Computed values

RaCoO6At [P312], (11-20) facet, 10.4 Å thick film
functional: PBEsol
surface energy per unit area: 0.6 J/m²

BaNiAuP [P4/nmm], (101) facet, 3.7 Å thick film
functional: r²SCAN
surface energy per unit area: 0.7 J/m²

BaScAuSe3 [P21/m], (010) surface, 4.1 Å film
functional: LDA
IP: 5.6 eV

CrCo5 [Cm], (010) surface, 3.7 Å film
functional: vdW-DF2
remark: doubtful: it includes the strain energy of another functional's geometry
surface energy per unit area: 2.1 J/m²

CsHgBrICl [P21/m]
functional: LDA
remark: doubtful: it includes the strain energy of another functional's geometry
enthalpy of mixing ΔH_mix from the P21/m end members CsHgBrI2 and CsHgBrCl2: -1.974 meV atom⁻¹

Ti6O [Cmmm], (010) facet, 4.1 Å thick film
functional: WC
remark: doubtful: it includes the strain energy of another functional's geometry
surface energy per unit area: 2.8 J/m²

Zr4NiGe [I422], neutral C_i, 24-atom simulation cell, with respect to the elemental phases
functional: PET-OMat-S (machine-learned potential)
formation energy E_f: -0.5 eV

K3CaHP2O8 [C2/m]
functional: HSE06
calculated largest gap near EF: 6.796 eV
calculated energy gap between occupied and unoccupied states: 6.796 eV

corundum-type indium sulfide, (10-10) facet, 5.7 Å thick film
functional: r2SCAN+D4
surface energy per unit area: 0.5 J/m²

GeSiO4 [P21/c], (001) facet, 7.0 Å thick film
functional: PBEsol
surface energy per unit area: 1.8 J/m²

ScZn3AlO6 [R3m], neutral v_O (site 6 of 6), 33-site supercell
functional: evGW@r2SCAN
calculated largest gap near EF: 3.126 eV
calculated energy gap between occupied and unoccupied states: 3.126 eV

SnGe [R3m], neutral Sn vacancy (site 4 of 7), 42-atom cell, Sn-rich
functional: SOGGA
remark: doubtful: it includes the strain energy of another functional's geometry
formation energy E_f: 1.1 eV

Sc4GaN5 [Immm], (010) facet, 8.9 Å thick film
functional: optPBE-vdW
IP: 4.1 eV

Pb2CuO3 [Immm]
functional: MACE-MPA-0 (machine-learned potential)
average volume per atom: 16 Å³/atom

CaTiGe2O7 [C2]
functional: DD-r2SCANH
calculated largest gap near EF: 6.111 eV
calculated energy gap between occupied and unoccupied states: 6.111 eV

InTaOBr4 [C2], two-dimensional (2D) nanosheet, layer count 2
functional: r2SCAN+rVV10
hole effective mass (harmonic mean over directions): 0.442 m₀

GaGe2Bi [I-42d]
functional: HSE06
DOS within ~0.4 eV of EF: 0.066 states/eV per atom

filled skutterudite Co4SnSb12, neutral v_Co, 34-atom simulation cell, with respect to the elemental phases
functional: LDA
remark: doubtful
formation energy E_f: 1.4 eV

Sc4CSn2 [I4/mmm]
functional: HSE06
calculated Eg: 0.0 eV

iridium (Ir) [R-3m], (11-20) facet, 10.8 Å thick film
functional: r²SCAN
work function Φ: 4.9 eV
experimental value: Ir (Fm-3m): work function = 5.67 eV (one particular crystal face)

La2H4BrCl [P2/m]
functional: BEEF-vdW
hole effective mass (harmonic mean over directions): 0.677 m₀
enthalpy of mixing ΔH_mix from the R-3m end members LaH2Br and LaH2Cl: 0.490 meV atom⁻¹

Ni3SiGe3 [Cm]
functional: LDA
DOS within ~0.4 eV of EF: 0.362 states/eV per atom

BaMgCu2 [P63/mmc]
functional: r²SCAN
DOS within ~0.2 eV of EF: 0.559 states/eV per atom

Mg2Cd4Y3Ag3 [Imm2]
functional: OFR2
calculated Eg: 0.0 eV

MnFe3Ni [R3m], (11-20) surface, 4.8 Å film
functional: PBEsol
remark: doubtful
net magnetic moment μ: 1.7 μB per atom

Mg3La2Pd2 [C2/m], (100) facet, 4.8 Å thick film
functional: HSE06
work function Φ: 2.6 eV

Ba3SrCa4Sn4 [Pm]
functional: PET-MAD-S 1.6 (machine-learned potential)
formation energy: -0.8 eV/atom

Ta2CoIrGe2 [Pmc21]
functional: PET-OMat-S (machine-learned potential)
shear sound speed (polycrystalline): 2.516 km/s
θD from elastic constants: 340.6 K

Nb2PdSi2 [P4/mbm], (100) facet, 12.8 Å thick film
functional: r²SCAN
mean NN distance: 2.472 Å
z_max − z_min of the slab's atomic positions: 11.47 Å
shortest nearest-neighbor distance: 2.337 Å

Ba2Hg [I4/mmm], In substituting for Hg, 1 in 9
functional: rev-vdW-DF2
substitutional energy: 0.2 eV

AlPSiS [P3m1], two-dimensional (2D) nanosheet, 1-layer
functional: PET-OMat-S+D3(BJ) (machine-learned potential)
formation energy: -0.5 eV/atom

Sr2CoReO6 [P21/c], neutral v_O (site 2 of 3), 40-atom simulation cell, with respect to the elemental phases
functional: WC
remark: not the ground state; doubtful: it includes the strain energy of another functional's geometry
formation energy E_f: 4.7 eV